DFT results

cubic Co₇Al (Fm3̄m), uniaxial strain ∥ [001]: +0.75% | r2SCAN | lowest optical phonon at the zone centre (negative if imaginary): 133.0 cm⁻¹
ε-MoO₃, uniaxial strain ∥ [001]: -0.75% | rVV10 | energy relative to the unstrained cell: 0.080 meV/atom | uniaxial stress, positive in tension: -0.266 GPa